{"formula": "CuN3", "sg": "I41/amd, No. 141", "case": "holes", "xc": "r²SCAN with spin–orbit coupling", "remark": "The undoped crystal's own electrons and holes change the coefficient by 10 μV/K or more up to 10¹⁸ per cm³ at 900 K, and the second set's often at heavier doping and lower temperature too. Those values hang on the gap, and on giving electrons and holes the same relaxation time. r2SCAN usually makes a gap too narrow. HSE06 gives these bands a gap of 2.03 eV", "Seebeck coefficient S at T = 300 K and doping concentration 1e+18 cm⁻³ [uV/K]": 532, "Seebeck coefficient S at T = 300 K and doping concentration 1e+19 cm⁻³ [uV/K]": 335, "Seebeck coefficient S at T = 300 K and doping concentration 1e+20 cm⁻³ [uV/K]": 156, "Seebeck coefficient S at T = 300 K and doping concentration 1e+21 cm⁻³ [uV/K]": 55}
{"formula": "BiSiTe3", "sg": "P-31m, No. 162", "case": "conduction electrons", "xc": "HSE06 with spin–orbit coupling", "Seebeck coefficient S at T = 300 K and doping concentration 1e+18 cm⁻³ [uV/K]": -255, "Seebeck coefficient S at T = 300 K and doping concentration 1e+19 cm⁻³ [uV/K]": -103, "Seebeck coefficient S at T = 300 K and doping concentration 1e+20 cm⁻³ [uV/K]": -41}
{"formula": "Mg6SeS5", "sg": "C2/m, No. 12", "case": "holes", "xc": "r²SCAN with spin–orbit coupling", "Seebeck coefficient S at T = 300 K and doping concentration 1e+18 cm⁻³ [uV/K]": 598, "Seebeck coefficient S at T = 300 K and doping concentration 1e+19 cm⁻³ [uV/K]": 402, "Seebeck coefficient S at T = 300 K and doping concentration 1e+20 cm⁻³ [uV/K]": 221, "Seebeck coefficient S at T = 300 K and doping concentration 1e+21 cm⁻³ [uV/K]": 91}
{"formula": "Sn2O3", "sg": "R-3, No. 148", "case": "conduction electrons", "xc": "HSE06 with spin–orbit coupling", "Seebeck coefficient S at T = 300 K and doping concentration 1e+18 cm⁻³ [uV/K]": -692, "Seebeck coefficient S at T = 300 K and doping concentration 1e+19 cm⁻³ [uV/K]": -494, "Seebeck coefficient S at T = 300 K and doping concentration 1e+20 cm⁻³ [uV/K]": -298, "Seebeck coefficient S at T = 300 K and doping concentration 1e+21 cm⁻³ [uV/K]": -114}
{"formula": "Ba5Zn2B4O12F2", "sg": "C2/c, No. 15", "case": "conduction electrons", "xc": "HSE06 with spin–orbit coupling", "Seebeck coefficient S at T = 300 K and doping concentration 1e+18 cm⁻³ [uV/K]": -419, "Seebeck coefficient S at T = 300 K and doping concentration 1e+19 cm⁻³ [uV/K]": -227, "Seebeck coefficient S at T = 300 K and doping concentration 1e+20 cm⁻³ [uV/K]": -76}
{"formula": "TaGa2SbO8", "sg": "Cmmm, No. 65", "case": "holes", "xc": "r²SCAN with spin–orbit coupling", "Seebeck coefficient S at T = 300 K and doping concentration 1e+18 cm⁻³ [uV/K]": 557, "Seebeck coefficient S at T = 300 K and doping concentration 1e+19 cm⁻³ [uV/K]": 360, "Seebeck coefficient S at T = 300 K and doping concentration 1e+20 cm⁻³ [uV/K]": 174, "Seebeck coefficient S at T = 300 K and doping concentration 1e+21 cm⁻³ [uV/K]": 55}
{"formula": "BiB4O9H3", "sg": "P-1, No. 2", "case": "conduction electrons", "xc": "HSE06 with spin–orbit coupling", "remark": "The electrons are so heavy that they may hop rather than move in bands, which the calculation assumes", "Seebeck coefficient S at T = 300 K and doping concentration 1e+18 cm⁻³ [uV/K]": -672, "Seebeck coefficient S at T = 300 K and doping concentration 1e+19 cm⁻³ [uV/K]": -474, "Seebeck coefficient S at T = 300 K and doping concentration 1e+20 cm⁻³ [uV/K]": -278, "Seebeck coefficient S at T = 300 K and doping concentration 1e+21 cm⁻³ [uV/K]": -97}
{"formula": "Cd3MgTe4", "sg": "Amm2, No. 38", "case": "holes", "xc": "HSE06 with spin–orbit coupling", "Seebeck coefficient S at T = 300 K and doping concentration 1e+18 cm⁻³ [uV/K]": 478, "Seebeck coefficient S at T = 300 K and doping concentration 1e+19 cm⁻³ [uV/K]": 285, "Seebeck coefficient S at T = 300 K and doping concentration 1e+20 cm⁻³ [uV/K]": 118, "Seebeck coefficient S at T = 300 K and doping concentration 1e+21 cm⁻³ [uV/K]": 31}
{"formula": "Sb4O5Cl2", "sg": "P21/c, No. 14", "case": "conduction electrons", "xc": "HSE06 with spin–orbit coupling", "Seebeck coefficient S at T = 300 K and doping concentration 1e+18 cm⁻³ [uV/K]": -513, "Seebeck coefficient S at T = 300 K and doping concentration 1e+19 cm⁻³ [uV/K]": -319, "Seebeck coefficient S at T = 300 K and doping concentration 1e+20 cm⁻³ [uV/K]": -150, "Seebeck coefficient S at T = 300 K and doping concentration 1e+21 cm⁻³ [uV/K]": -50}
{"formula": "Bi2SrB4O10", "sg": "P-1, No. 2", "case": "conduction electrons", "xc": "HSE06 with spin–orbit coupling", "remark": "The electrons are so heavy that they may hop rather than move in bands, which the calculation assumes", "Seebeck coefficient S at T = 300 K and doping concentration 1e+18 cm⁻³ [uV/K]": -686, "Seebeck coefficient S at T = 300 K and doping concentration 1e+19 cm⁻³ [uV/K]": -488, "Seebeck coefficient S at T = 300 K and doping concentration 1e+20 cm⁻³ [uV/K]": -290, "Seebeck coefficient S at T = 300 K and doping concentration 1e+21 cm⁻³ [uV/K]": -90}
{"formula": "SbSe2", "sg": "C2/m, No. 12", "case": "conduction electrons", "xc": "HSE06 with spin–orbit coupling", "Seebeck coefficient S at T = 300 K and doping concentration 1e+18 cm⁻³ [uV/K]": -405, "Seebeck coefficient S at T = 300 K and doping concentration 1e+19 cm⁻³ [uV/K]": -214, "Seebeck coefficient S at T = 300 K and doping concentration 1e+20 cm⁻³ [uV/K]": -77, "Seebeck coefficient S at T = 300 K and doping concentration 1e+21 cm⁻³ [uV/K]": -34}
{"formula": "AsPO5", "sg": "C2/c, No. 15", "case": "conduction electrons", "xc": "HSE06 with spin–orbit coupling", "Seebeck coefficient S at T = 300 K and doping concentration 1e+18 cm⁻³ [uV/K]": -458, "Seebeck coefficient S at T = 300 K and doping concentration 1e+19 cm⁻³ [uV/K]": -264, "Seebeck coefficient S at T = 300 K and doping concentration 1e+20 cm⁻³ [uV/K]": -101, "Seebeck coefficient S at T = 300 K and doping concentration 1e+21 cm⁻³ [uV/K]": -28}